DFT results

rev-vdW-DF2 predicts that O adatom on Ru(10-11) has a net charge of the adsorbed species by Bader analysis of -0.84 e, a work function change upon adsorption at one adsorbate per 0.93 nm² of 0.16 eV and a highest harmonic vibrational frequency of the adsorbate of 542 cm⁻¹.